Calculated properties

When Nb5V2Mo4 [C2/m] is calculated with r2SCAN, the average Bader charge of Nb is 0.20 e, the average Bader charge of V is 0.46 e and the average Bader charge of Mo is -0.48 e. We ran r2SCAN on ScGe2TaO8 [I-4m2] and found that its C11 is 382 GPa, its C12 is 93.5 GPa, its C13 is 149 GPa, its C33 is 475 GPa, its C44 is 92.4 GPa and its C66 is 45.6 GPa.